* amorphous InGaZnO4 (cooled at 3 K/ps), O atom (bonded to 2 In and 1 Zn at 1.93 to 2.10 Å), defect-free, quenched sample 3: HSE06 on r2SCAN geometries (remark: such values missed their lab check; a learned potential made the glass) nuclear quadrupole coupling constant C_Q of ¹⁷O 4.57 MHz
* amorphous In-Ga oxide (In:Ga = 3:1), O atom (bonded to 3 In; 2.78 Å from the defect) at an O vacancy holding two H (charge 0; as two H on metals; the missing O was bonded to 3 In; nearest metals In at 1.9 Å, In at 2.1 Å, In at 2.1 Å, In at 3.7 Å and In at 3.7 Å): LAK on r2SCAN geometries (remark: such values missed their lab check; a learned potential made the glass) nuclear quadrupole coupling constant C_Q of ¹⁷O 5.63 MHz
* amorphous In-Ga-Zn-O (In:Ga:Zn = 4:1:1), O atom (bonded to 4 In at 2.10 to 2.31 Å), defect-free quenched configuration #2: HSE06 on r2SCAN geometries (remark: such values missed their lab check; a learned potential made the glass; the sign means little, as η is near 1) nuclear quadrupole coupling constant C_Q of ¹⁷O -2.44 MHz
* amorphous In-Ga-Zn-O (In:Ga:Zn = 1:4:1), O atom (bonded to 1 In and 2 Ga; 3.75 Å from the defect) at interstitial H (charge -1; as H on metal; nearest metals In at 1.9 Å, In at 2.0 Å, Zn at 2.8 Å, In at 2.9 Å and Ga at 3.2 Å): LAK on r2SCAN geometries (remark: such values missed their lab check; a learned potential made the glass; usually not the lowest form at this charge) nuclear quadrupole coupling constant C_Q of ¹⁷O 4.70 MHz
* amorphous In-Ga-Zn-O (In:Ga:Zn = 1:1:4), O atom (bonded to 2 In and 2 Zn; 3.51 Å from the defect) at an O vacancy (charge +2; the missing O was bonded to 1 In and 3 Zn; nearest metals Zn at 2.4 Å, Zn at 2.4 Å, Zn at 2.4 Å, In at 2.6 Å and Zn at 3.1 Å): LAK on r2SCAN geometries (remark: such values missed their lab check; a learned potential made the glass; includes a lasting rearrangement of the glass) nuclear quadrupole coupling constant C_Q of ¹⁷O 0.86 MHz
* amorphous indium-zinc oxide (5:1 In:Zn), O atom (bonded to 3 In; 3.63 Å from the defect) at an O vacancy (charge 0; the missing O was bonded to 3 In and 1 Zn; nearest metals In at 1.8 Å, Zn at 2.4 Å, In at 2.6 Å, In at 2.7 Å and In at 3.0 Å): HSE06 on r2SCAN geometries (remark: such values missed their lab check; a learned potential made the glass; it may ionize in a larger cell) nuclear quadrupole coupling constant C_Q of ¹⁷O 5.28 MHz
* amorphous In-Ga-Zn-O (In:Ga:Zn = 1:2:1), O atom (bonded to 2 In and 1 Ga; 2.63 Å from the defect) at an O vacancy (charge +2; the missing O was bonded to 2 In and 1 Ga; nearest metals Ga at 2.0 Å, In at 2.0 Å, In at 2.9 Å, In at 3.4 Å and Ga at 3.5 Å): HSE06 on r2SCAN geometries (remark: such values missed their lab check; a learned potential made the glass; includes a lasting rearrangement of the glass) nuclear quadrupole coupling constant C_Q of ¹⁷O 6.08 MHz
* amorphous indium-zinc oxide (1:1 In:Zn), O atom (of a hydroxyl; neighbours Zn at 2.13 Å (which has 4 O), In at 2.19 Å (6 O), In at 2.20 Å (6 O); H at 1.010 Å; 1.01 Å from the defect) at interstitial H (charge +1; as a hydroxyl; nearest metals Zn at 2.4 Å, Zn at 2.6 Å, In at 2.6 Å, In at 2.8 Å and In at 3.0 Å): r²SCAN (remark: such values missed their lab check; a learned potential made the glass; the sign means little, as η is near 1) nuclear quadrupole coupling constant C_Q of ¹⁷O 3.97 MHz, electric field gradient asymmetry parameter 0.82